First-principles data

## interstitial Zn near the interface of amorphous SiO2 on amorphous InGaZnO4 (model 2), 0.7 Å into the amorphous SiO2 from interface 1, bonded to 4 O at charge +2, bonded to 4 O at charge 0
DFT-HSE06 results
remark: one site in one model; one charge is only metastable; includes a wider rearrangement of the stack; not converged with the cell's size; this method missed its lab check
ε(+2/+1) − E_VBM, a-InGaZnO4: 2.75 eV
conduction band minimum of amorphous InGaZnO4 minus the (+2/+1) charge transition level: -0.13 eV
ε(+2/+1) − E_VBM, a-SiO2: 4.19 eV
conduction band minimum of amorphous SiO2 minus the (+2/+1) charge transition level: 3.29 eV

## N on O's site near the interface of amorphous Al2O3 on amorphous InGaZnO4, 2.7 Å into the amorphous InGaZnO4 from interface 2, at a site bonded to 1 Ga + 2 In + 1 Zn
TASK results
remark: one site in one model; a metastable level in HSE06; a nearby site is lower; a lower state of another sort isn't counted; includes a wider rearrangement of the stack; an unsure charge correction; the same calculation in HSE06 missed its lab check
ε(+3/+2) − E_VBM, a-InGaZnO4: 1.13 eV

## Al on Ga's site with added F near the interface of amorphous HfO2 on amorphous InGaZnO4, 2.9 Å into the amorphous InGaZnO4 from interface 1
HISS results
remark: one site in one model; a metastable level in HSE06; its depth differs with its charge; the same calculation in HSE06 missed its lab check
ε(0/-1) − E_VBM, a-InGaZnO4: 1.33 eV